Computed values

Within PBEsol, the (111) surface of MnSb2 (space group Pa-3) (7.5 Å film) is found to have a work function of 4.59 eV. Within r2SCAN, the (100) face of CoNiSi4 (space group No. 59) (film thickness 3.8 Å) is found to have a work function of 4.71 eV. The (010) face of Zr2FeSi2 (space group No. 12) (film thickness 3.9 Å) was studied in PBEsol, where its work function equals 4.23 eV. Within PBEsol, the (100) face of ZrAu3 (space group No. 59) (film thickness 7.2 Å) is found to have a work function of 4.62 eV.